HfZrO4 (Pc, no. 7), Si incorporated on the Hf sublattice next to Ta incorporated on the Hf sublattice, alloy with ordered site occupancies, energetically preferred defect structure taken separately for each charge by DD-r²SCAN (remark: not checked against measurements) → V_rel (q = +1, E_F = VBM) -2.5 Å3, V_rel (q = +1, E_F = CBM) -0.3 Å3, sensitivity of the defect formation energy to biaxial tensile strain in the (001) plane, charge state +1, electron chemical potential at the VBM -53 meV/%, dE_f/dε (uniaxial stress ∥ [100], tensile ε > 0, q = +1, E_F = E_VBM) -93 meV/%
one F atom on free-standing graphene with a divacancy rebuilt as three pentagons and three heptagons by RPBE-D3(0) on r²SCAN+rVV10 geometries (remark: r2SCAN+rVV10 missed the one such barrier measured; bonds of the sheet break open; partly strain, at r2SCAN+rVV10's lattice constant) → TS energy for crossing the sheet (free-atom reference) 2.11 eV, energy relative to ½ F2 at the transition state for passing through 3.09 eV, energy at the transition state for passing through, with respect to adsorption on the pristine sheet 3.65 eV
a-In-Ga-O (cation ratio In:Ga = 1:5), O atom (bonded to 3 Ga at 1.84 to 2.08 Å) (the lower in coupling of 2 such), defect-free, melt-quenched sample 8 by DFT (r2SCAN) (remark: such values missed their lab check; a learned potential made the glass) → ¹⁷O NMR quadrupolar coupling parameter C_Q 4.65 MHz, electric-field-gradient (EFG) asymmetry η 0.37
gaseous SiOF2, name: difluorooxosilicon by binary-encounter-Bethe (BEB) theory on G0W0 levels//ωB97X-D3(BJ) (remark: not checked against measurements) → total electron-impact ionization cross section at 200 eV 5.51 Å², total electron-impact ionization cross section at 500 eV 3.55 Å², total electron-impact ionization cross section at 1000 eV 2.24 Å²
CdTe, In incorporated on the Cd sublattice, charge +1, atom: Te with 1 In at 2.83 Å and 3 Cd at 2.89 Å, 2.8 Å from the defect by PBEsol ΔSCF on r²SCAN geometries (remark: such values missed their lab check, which had only other elements) → Te 3d XPS chemical shift relative to the defect-free host 0.49 eV
interfacial Ta in the Rh(111)/Ti-TiN(111) coincidence interface (Ti-terminated TiN), solute coverage 1 atom per 1.00 nm², 16:13 coincidence cell, 13.9° rotation, TiN strained -0.4% and -0.4% by DFT (r2SCAN) (remark: not checked against measurements; an idealized interface, with no sites tried inside the TiN; the conductor would break within itself first) → surface segregation energy, substitutional solute in bulk Rh to the Rh fracture surface, negative if bound -0.32 eV
Ru2Al3 (I4/mmm, no. 139), interstitial He diffusion by RPBE on rescaled r²SCAN geometries (remark: not checked against measurements; reaching this path from the most stable site may cost more) → classical (001) in-plane migration barrier (no ZPE) 0.37 eV, diffusion barrier in the (001) plane with r2SCAN zero-point correction 0.34 eV
interstitial H in amorphous In-Zn oxide (In:Zn = 1:2), 156-atom sample no. 7, Fermi level at the conduction band minimum, against ½H2 by HSE06 (relaxed in HSE06) (remark: a learned potential made the glass; the activation energy is too high, to judge by measurements; corrected for the glass's own relaxation) → combined formation (lowest) and long-range migration energy, E_f + E_b, in the +1 charge state -0.21 eV
a-In-Zn-O (cation ratio In:Zn = 1:3), In atom (bonded to 5 O; 3.53 Å from the defect) at interstitial H (charge -1; as H on metal; nearest metals Zn at 1.6 Å, Zn at 1.7 Å, Zn at 2.7 Å, In at 2.9 Å and Zn at 3.2 Å) by HSE06 on r²SCAN geometries (remark: such values missed their lab check, which had only other elements; a learned potential made the glass; usually not the lowest form at this charge; includes a lasting rearrangement of the glass) → ¹¹⁵In quadrupole coupling C_Q (eQV_zz/h) -124 MHz
monoclinic Ga2O3, Li incorporated on the Ga sublattice next to Sn incorporated on the Ga sublattice, charge 0, spin 1/2, on the Ga site with 6 O at a mean 2.00 Å and the Ga site with 6 O at a mean 2.00 Å, about C1 symmetry, nucleus: Ga with 6 O at 1.93 to 2.05 Å, 2.05 Å from the atom with the most spin by DD-PBE0 on HSE06 geometries (remark: the isotropic part lacks core polarization) → isotropic hyperfine parameter a(⁶⁹Ga) -44.1 MHz, b(⁶⁹Ga) (axial hf term, A∥ = a + 2b) -0.47 MHz
aqueous conversion of [Cr(C10H12N2O8)]⁻ (distorted octahedral, quartet, ligand bound by 2 amine N and 4 carboxyl O) to [Cr(C10H12N2O8)(H2O)]⁻ (octahedral, quartet, ligand bound by 2 amine N and 3 carboxyl O), balanced by liquid water; ligand, in any protonation state: ethylenediaminetetraacetate by r²SCAN-D4/SMD//B3LYP-D4 with no outer waters (remark: not checked against measurements) → standard ΔG at 25 °C 19.7 kJ/mol
TiSi(210) surface reaction SiBr2I2* → SiBr2I* + I* (Si-terminated slab, cell edges b < c < a) by rev-vdW-DF2 (remark: this method missed its lab check; it probably has a faster way to split; no saddle, as the path falls straight to the products; further bonds break past the saddle) → apparent activation energy along the proposed path, relative to the reactant in the gas phase -2.19 eV
H2O* → OH* + H* on Ir(211) precovered with 1.6 hfac nm⁻², 1.82 nm² cell, hfac: hexafluoroacetylacetonate by rev-vdW-DF2 (remark: this method missed its lab check on clean surfaces' barriers) → E_a from the adsorbed reactant 0.98 eV, reverse E_a relative to isolated adsorbed products 1.22 eV
the reaction Al(CH3)2Cl* → Al(CH3)Cl* + CH3* on Al-terminated RuAl(100) precovered with 6.5 CH3 per nm², 1.07 nm² cell by RPBE//rev-vdW-DF2 (remark: the saddle has no imaginary mode on a rigid slab; the layer rearranges into a higher form than its reference, and a lower one may exist; it binds differently on the clean surface) → E_TS(covered) − E_TS(clean), both relative to the gas phase 3.02 eV
α-TeO2 (P4_12_12, no. 92), Br incorporated on the O sublattice by DD-RSH-CAM (remark: this charge state isn't settled) → Br–Te nearest-neighbour bond length for charge +1 2.56 Å, Br dopant offset from the lattice site at q = +1 0.35 Å, Br–Te nearest-neighbour bond length for charge -1 2.59 Å, Br dopant offset from the lattice site at q = -1 0.26 Å, Br–Te nearest-neighbour bond length for charge -3 2.78 Å, Br dopant offset from the lattice site at q = -3 0.48 Å
*CH3CH(CH3)OH → *CH3C(CH3)OH + *H on CO*-precovered Ru(0001), 9.8 CO* nm⁻², 1.02 nm² of surface per periodic cell by harmonic transition-state theory on optB88-vdW//rev-vdW-DF2 (remark: the same calculation in rev-vdW-DF2 missed its lab check on clean surfaces' barriers; the barrier may be too high, as the path starts above the reactants' lowest state; the barrier may be too low, as DFT didn't follow the whole path; may be too fast, as any rise to the separated fragments isn't counted) → log10 of the forward rate coefficient in s⁻¹ at 200 °C 1.7, log10 of the forward rate coefficient in s⁻¹ at 300 °C 3.6, log10 of the forward rate coefficient in s⁻¹ at 400 °C 5.0